Simulation summary

HSE06 on r2SCAN+rVV10 geometries gives lanthanum-doped HfO2 in the polar Pca2_1 phase, La on 12.5% of cation sites with compensating V_O on 3.12% of O sites (film orientation (111), 0% biaxial strain, Hf28La4O62 simulation cell, one quasi-random structure) (remark: not checked against measurements) a calculated bandgap (counting any defect levels) of 5.6 eV.
B2GP-PLYP-D3(BJ)//ωB97X-D3(BJ) predicts that gaseous GeH3(NCO) (name: (isocyanato)germane) (remark: not checked against measurements) has an ionization energy without geometry relaxation of 10.90 eV, an adiabatic IP of 10.50 eV, an adiabatic electron affinity EA_ad of -0.07 eV and an E(neutral) − E(anion) at the anion's equilibrium geometry of 2.14 eV.
ωB97M-V//PBE0-D3(BJ) in PySCF predicts that the gas-phase reaction Al(CH3CH(CH2)CH3)2Cl → AlH(CH3CH(CH2)CH3)Cl + CH3C(CH2)CH3 (remark: this method missed its lab check) has a reaction enthalpy ΔrH at T = 298 K of 111.5 kJ/mol.
DFT-r2SCAN gives an O atom (bonded to 2 In and 1 Ga at 1.82 to 2.13 Å) in amorphous 4:2:3 indium-gallium-zinc oxide (quenched sample no. 1, free of defects) (remark: such values missed their lab check; a learned potential made the glass) a NQCC C_Q for ¹⁷O of 4.91 MHz and an EFG asymmetry parameter η of 0.31.
r2SCAN+rVV10 gives the reaction SiMe3(NHSiMe3) → hmds* + H* (by N-H scission, opening one of the surface's Si-O bonds; SiMe3(NHSiMe3) = hexamethyldisilazane) on methylated amorphous SiO2 with 2.8 Si-CH3/nm² and 1.4 OH/nm² (model of SiOCH) (surface cell area 1.45 nm²) (remark: this method missed its lab check on barriers; a higher saddle may lie on the way; one patch of a glass that a learned potential made; the saddle may be that of another motion; the slab may have a lower form) an ETS − EIS, with the adsorbed state as initial state (IS) of 2.02 eV and an energy of the transition state with respect to the separated reactants of 1.05 eV.
ωB97M-V//ωB97X-D3(BJ) predicts that GaBr2(CO)⁺ formation from gas-phase GaBr3(CO) (e⁻ + GaBr3(CO) → GaBr2(CO)⁺ + Br + 2e⁻) (remark: not checked against measurements) has a thermochemical threshold at 0 K of 10.83 eV.
PBEsol (partly with r2SCAN force constants) + T-matrix and Boltzmann transport gives a S substitutional on P in zinc-blende AlP in F-43m, No. 216 (charge +1, defect conc. 1E20 cm-3, w/o free-carrier scattering) (remark: the same calculation in r2SCAN missed its lab check on dopants that give free carriers; the defect's scattering is probably a little low) a ⟨τph-def⁻¹⟩ at 1 THz (IFC perturbation only) of 0.0032 ns⁻¹, a ⟨τph-def⁻¹⟩ at 1.5 THz (IFC perturbation only) of 0.019 ns⁻¹, a ⟨τph-def⁻¹⟩ at 2 THz (IFC perturbation only) of 0.080 ns⁻¹, a ⟨τph-def⁻¹⟩ at 3 THz (IFC perturbation only) of 1.4 ns⁻¹, a ⟨τph-def⁻¹⟩ at 4 THz (IFC perturbation only) of 7.5 ns⁻¹ and a ⟨τph-def⁻¹⟩ at 6 THz (IFC perturbation only) of 4.5 ns⁻¹.
DFT-PBEsol gives epsilon-CoSi (remark: not checked against measurements) a (ħω_p)² of 0.711 eV².